formula & theory & atomic oxygen coverage Θ [ML] \\
\hline
O adsorbed on monolayer Pd on Ru(0001) after exposure to 100 L of O$_2$ at 300 K & kinetic Monte Carlo on BEEF-vdW (VASP) & 0.00 \\
oxygen adlayer formed by exposing Mo(110) to 30 langmuirs of O$_2$ at 300 K & kinetic Monte Carlo on BEEF-vdW (VASP) & 0.97 \\
oxygen on a monolayer of Pd on Au(111), after 3 L of O2 at 350 K & kinetic Monte Carlo on the mean of r²SCAN and BEEF-vdW & 0.12 \\
oxygen adlayer formed by exposing Ru(0001) to 1 langmuirs of O$_2$ at 350 K & kinetic Monte Carlo on BEEF-vdW (VASP) & 0.23 \\
oxygen on a monolayer of Pt on Ir(111), after 100 L of O2 at 300 K & kinetic Monte Carlo on the mean of r²SCAN and BEEF-vdW & 0.00 \\
oxygen adlayer formed by exposing Zr(0001) to 30 langmuirs of O$_2$ at 400 K & kinetic Monte Carlo on PET-MAD (a learned potential) & 0.92 \\
oxygen adlayer formed by exposing Rh(111) to 30 langmuirs of O$_2$ at 300 K & kinetic Monte Carlo on r²SCAN (VASP, hop ceiling: 10) & 0.33 \\
oxygen on Re(0001), after 300 L of O2 at 600 K & kinetic Monte Carlo on BEEF-vdW (Quantum ESPRESSO) & 0.75 \\